Computed values

Ba₃SrGe₂O₆ in No. 164 (+2% biaxial strain in the (10-10) plane) was studied in B1WC, where its calculated band gap equals 3.06 eV.
WPt4 in I4/m (-1.2% biaxial strain in the (110) plane) was studied in r2SCAN, where its calculated band gap equals 0.00 eV.
Li₂InBS₄ in No. 82 was studied in r2SCAN, where its calculated band gap equals 3.55 eV.
Al₃AuO₆ in No. 2 was studied in HSE06, where its calculated band gap equals 3.34 eV.